compound  space group  case  functional  remark  result
diamond cubic Si  -  indium–gold defect pair (In$_{Si}$–Au$_{Si}$), charge -1, spin 1/2, about Cs symmetry, nucleus: Si with 3 Si at 2.32 to 2.36 Å and 1 Au at 2.38 Å, with the most spin, mean of 2 alike  r2SCAN on HSE06 geometries  -  Voronoi atomic spin population ρ 0.176 electrons
wurtzite AlN  P63mc  C on N's site next to Y on Al's site, charge 0, spin 1/2, about C3v symmetry, nucleus: Y with 4 N at 2.16 to 2.98 Å and 1 C at 2.22 Å, part of the defect, 2.22 Å from the atom with the most spin  r2SCAN on HSE06 geometries  -  Voronoi atomic spin population ρ 0.105 electrons
zinc-blende Si$_{0.5}$Ge$_{0.5}$  F$\bar{4}$3m  tantalum atom occupying a silicon lattice site, an ordered alloy, charge 0, spin 1/2, about D2d symmetry, nucleus: Si with 4 Ge at 2.39 to 2.41 Å, 3.97 Å from the atom with the most spin, mean of 8 alike  hybrid DFT (HSE06)  -  Voronoi atomic spin population ρ 0.012 electrons; s-orbital spin population in the atom's PAW sphere 0.003 electrons; net p-electron spin within the atom's projector augmented-wave sphere 0.004 electrons
4H-SiC  -  selenium atom occupying a carbon lattice site, 4H polytype, charge +1, spin 1/2, on the hexagonal site of C, about Cs symmetry, nucleus: Si with 4 C at 1.87 to 1.90 Å, 3.14 Å from the atom with the most spin, mean of 2 alike  hybrid DFT (HSE06)  -  Voronoi atomic spin population ρ 0.014 electrons; s-orbital spin population in the atom's PAW sphere 0.002 electrons; net p-electron spin within the atom's projector augmented-wave sphere 0.003 electrons; d-projected spin magnetization within the atom's PAW sphere 0.002 electrons
ordered Hf$_{0.5}$Zr$_{0.5}$O$_2$  Pc  yttrium–carbon defect pair (Y$_{Hf}$–C$_{O}$), polar orthorhombic phase, Hf and Zr in alternate (001) planes, charge 0, spin 1/2, on the O site with 2 Hf and 2 Zr at a mean 2.19 Å, about C1 symmetry, nucleus: C with 1 O at 1.43 Å, 2 Zr at 2.22 to 2.25 Å, 1 Hf at 2.41 Å and 1 Y at 2.61 Å, part of the defect and with the most spin  r2SCAN on HSE06 geometries  this charge is never the stable one  Voronoi atomic spin population ρ 0.654 electrons
monoclinic HfO$_2$  P2$_1$/c  copper–scandium defect pair (Cu$_{i}$–Sc$_{Hf}$), charge -1, spin 1/2, about C1 symmetry, nucleus: Cu with 3 O at 1.94 to 2.27 Å, 1 Sc at 2.58 Å and 3 Hf at 2.58 to 2.75 Å, part of the defect and with the most spin  DD-PBE0 on HSE06 geometries  this charge is never the stable one  Voronoi atomic spin population ρ 0.260 electrons
cubic diamond (C)  -  substitutional silver impurity, charge -1, spin 1, about C3v symmetry, nucleus: Ag with 12 C at 1.89 to 2.57 Å, part of the defect and with the most spin  hybrid DFT (HSE06)  -  Voronoi atomic spin population ρ 0.405 electrons; s-orbital spin population in the atom's PAW sphere -0.009 electrons; net p-electron spin within the atom's projector augmented-wave sphere 0.101 electrons; d-projected spin magnetization within the atom's PAW sphere 0.245 electrons; f-projected spin magnetization within the atom's PAW sphere 0.004 electrons
monoclinic ZrO2  P21/c  Nb on Zr's site next to interstitial H, charge +1, spin 1/2, about C1 symmetry, nucleus: Zr with 7 O at 2.05 to 2.28 Å, 3.43 Å from the atom with the most spin  PBEsol on HSE06 geometries  -  Voronoi atomic spin population ρ 0.008 electrons
wurtzite ZnO  -  platinum atom occupying a zinc lattice site, charge -1, spin 1/2, about Cs symmetry, nucleus: Pt with 3 O at 2.04 to 2.29 Å and 2 Zn at 2.67 to 2.68 Å, part of the defect and with the most spin  DD-PBE0 on HSE06 geometries  -  Voronoi atomic spin population ρ 0.605 electrons
diamond-cubic Ge  Fd$\bar{3}$m  substitutional chromium impurity, at the measured lattice, charge -1, spin 3/2, about C3v symmetry, nucleus: Ge with 4 Ge at 2.45 to 2.46 Å, 3.97 Å from the atom with the most spin, mean of 6 alike  DD-PBE0 on HSE06 geometries  may be spin-contaminated; sensitive to the k-mesh  Voronoi atomic spin population ρ -0.011 electrons
hexagonal La$_2$O$_3$  P$\bar{3}$m1  hydrogen–nitrogen defect pair (H$_{i}$–N$_{O}$), charge -1, spin 1/2, on the O site with 6 La at a mean 2.73 Å, about C3v symmetry, nucleus: La with 7 O at 2.30 to 2.78 Å, 4.6 Å from the atom with the most spin, mean of 3 alike  r2SCAN on HSE06 geometries  this charge is never the stable one  Voronoi atomic spin population ρ 0.007 electrons
zinc-blende GaP  -  ruthenium atom occupying a gallium lattice site, charge -1, spin 1, about C3v symmetry, nucleus: Ga with 4 P at 2.37 to 2.38 Å, 3.73 Å from the atom with the most spin, mean of 3 alike  DD-PBE0 on HSE06 geometries  the ground state is unsure  Voronoi atomic spin population ρ 0.003 electrons
low quartz (SiO$_2$)  -  oxygen–sulfur defect pair (O$_{i}$–S$_{O}$), charge +1, spin 1/2, about C1 symmetry, nucleus: S with 1 O at 1.57 Å and 1 Si at 2.17 Å, part of the defect and with the most spin  r2SCAN on HSE06 geometries  -  Voronoi atomic spin population ρ 0.660 electrons
theta-Al$_2$O$_3$  -  hafnium–hafnium defect pair (Hf$_{Al}$–Hf$_{Al}$), charge +1, spin 1/2, on the Al site with 6 O at a mean 1.93 Å and the Al site with 6 O at a mean 1.93 Å, about Cs symmetry, nucleus: Hf with 6 O at 2.02 to 2.15 Å, part of the defect and with the most spin, mean of 2 alike  DD-PBE0 on HSE06 geometries  -  Voronoi atomic spin population ρ 0.345 electrons
sinoite (Si$_2$N$_2$O)  -  carbon–boron defect pair (C$_{N}$–B$_{Si}$), charge -1, spin 1/2, about C1 symmetry, nucleus: Si with 1 O at 1.63 Å, 2 N at 1.72 to 1.75 Å and 1 C at 1.81 Å, 1.81 Å from the atom with the most spin  hybrid DFT (HSE06)  -  Voronoi atomic spin population ρ 0.025 electrons; s-orbital spin population in the atom's PAW sphere -0.005 electrons; net p-electron spin within the atom's projector augmented-wave sphere -0.004 electrons; d-projected spin magnetization within the atom's PAW sphere 0.012 electrons
zinc-blende GaAs  -  gallium–carbon defect pair (Ga$_{As}$–C$_{As}$), charge 0, spin 1/2, about Cs symmetry, nucleus: Ga with 4 As at 2.45 to 2.48 Å, 6.04 Å from the atom with the most spin, mean of 2 alike  DD-PBE0 on HSE06 geometries  probably depends on the cell's size  Voronoi atomic spin population ρ 0.013 electrons